Task: estimate the r²SCAN+rVV10//rev-vdW-DF2 result for CHCHC adsorbed at 15.3 Si nm⁻² precoverage on the Ni-terminated δ-Ni₂Si(100) surface (axes b<a<c) (surface cell area 1.05 nm²) (remark: the same calculation in rev-vdW-DF2 missed its lab check on clean surfaces).
Answer: formation energy ΔE_f with respect to gaseous CH₄ and H₂ 3.96 eV and adsorption energy difference from the bare surface (positive if weaker) 0.09 eV

Task: estimate the optB88-vdW//rev-vdW-DF2 result for CH3CHOH adsorbed on Rh(111) precovered with 1.9 acac per nm² (1.57 nm² cell, acac: acetylacetonate) (remark: the same calculation in rev-vdW-DF2 missed its lab check on clean surfaces).
Answer: formation energy w.r.t. CH₄(g) + H₂O(g) + H₂(g) 1.32 eV

Task: estimate the HISS result for zinc on the aluminum site near the interface of a-Al₂O₃ on a-InGaZnO₄ (0.4 Å into the amorphous Al2O3 from interface 2, at a site bonded to 4 O, Fermi level at the VBM of amorphous InGaZnO4, against hcp Zn and fcc Al) (remark: one site in one model; a hybrid's energy for a metal is a doubtful reference; not checked against measurements).
Answer: formation energy of the defect with charge q = +1 4.56 eV and formation energy of the defect with charge q = -1 7.90 eV

Task: estimate the HISS result for O interstitial in amorphous In-Ga-Zn-O (In:Ga:Zn = 2:1:2) (at a site where it rests at charge 0 as a peroxide ion, with O bonded to Ga at 1.93 Å, In at 2.32 Å, In at 2.50 Å, and O bonded to Ga at 1.99 Å, Zn at 2.05 Å, Fermi level at the conduction band minimum, against ½O2) (remark: a learned potential made the glass; not checked against measurements, and a related check on crystals missed; a single hole may be bound too weakly; one site in one model; includes a lasting rearrangement of the glass).
Answer: formation energy at charge -1 0.30 eV

Q: What does DFT (r2SCAN) give for interstitial H near the Al₂O₃–GaAs(001) interface (As-terminated GaAs) (3.5 Å into the amorphous Al2O3 from interface 2, the lower As-terminated (001) face of GaAs against Al2O3, bonded to 1 O at charge +1, bonded to 1 Al at charge -1, Fermi level at the VBM of GaAs, against H2 molecules) (remark: one site in one model; not checked against measurements)?
A: The formation energy of the defect with charge q = +1 is 1.05 eV and the formation energy of the defect with charge q = -1 is -0.05 eV.

Task: estimate the r²SCAN+rVV10 result for interstitial oxygen close to the interface of a-HfO₂ on 1L MoS₂ (0.0 Å into the monolayer MoS2 from interface 2, bonded to 1 Hf + 1 S at charge 0, bonded to 1 Hf + 1 S at charge -2, Fermi level at the VBM of monolayer MoS2, against O2 molecules) (remark: one site in one model; includes a wider rearrangement of the stack; not converged with the cell's size; not checked against measurements).
Answer: formation energy of the defect with charge q = 0 -1.05 eV, formation energy of the defect with charge q = -1 0.60 eV and formation energy of the defect with charge q = -2 2.25 eV

Q: What does optB88-vdW//rev-vdW-DF2 give for atomic C adsorbed on Mo(110) precovered with 6.2 I per nm² (1.12 nm² cell) (remark: the same calculation in rev-vdW-DF2 missed its lab check on clean surfaces)?
A: The formation energy ΔE_f with respect to gaseous CH₄ and H₂ is 1.19 eV and the adsorption energy difference from the bare surface (positive if weaker) is 0.26 eV.

Q: What does RPBE//rev-vdW-DF2 give for PCH3 adsorbed on Al/Cu-terminated η2-CuAl(001) (axes b < c < a) (remark: the same calculation in rev-vdW-DF2 missed its lab check)?
A: The formation energy w.r.t. CH₄(g) + PH₃(g) + H₂(g) is -0.21 eV.

Task: estimate the DFT (r2SCAN) result for N on Si's site near the interface of pseudomorphic Si0.75Ge0.25 on Si(001) (2.4 Å into the Si from interface 1, at a site bonded to 4 Si, Fermi level at the VBM of Si0.75Ge0.25, against N2 molecules and Si) (remark: one site in one model; not checked against measurements).
Answer: formation energy of the defect with charge q = +1 1.52 eV, formation energy of the defect with charge q = 0 1.39 eV and formation energy of the defect with charge q = -1 1.79 eV

Task: estimate the hybrid DFT (HSE06) result for a Ge vacancy near the interface of SiO2 on Si0.5Ge0.5(001) strained to Si (6.4 Å into the Si0.5Ge0.5 from interface 1, at a site bonded to 2 Ge + 2 Si, Fermi level at the VBM of Si0.5Ge0.5, against Ge) (remark: one site in one model; a nearby site is lower; a lower state of another sort isn't counted; not checked against measurements).
Answer: formation energy of the defect with charge q = +1 3.81 eV, formation energy of the defect with charge q = 0 3.44 eV, formation energy of the defect with charge q = -1 3.63 eV and formation energy of the defect with charge q = -2 4.13 eV

Task: estimate the DD-PBE0 result for interstitial O in amorphous In-Ga-Zn oxide (In:Ga:Zn = 5:1:6) (at a site where it rests at charge 0 as a peroxide ion, with O bonded to Ga at 1.88 Å, In at 2.37 Å, and O bonded to Zn at 2.01 Å, Zn at 2.12 Å, In at 2.36 Å, Fermi level at the conduction band minimum, against ½O2) (remark: a learned potential made the glass; not checked against measurements, and a related check on crystals missed; a single hole may be bound too weakly; one site in one model; includes a lasting rearrangement of the glass).
Answer: formation energy at charge -1 0.07 eV

Q: What does optB88-vdW//rev-vdW-DF2 give for Ru(dmbd) adsorbed on Al/Ru-terminated RuAl(110) (dmbd: 2,3-dimethylbutadiene) (remark: the same calculation in rev-vdW-DF2 missed its lab check)?
A: The energy of formation from Ru(s), CH₄(g) and H₂(g) is 4.80 eV.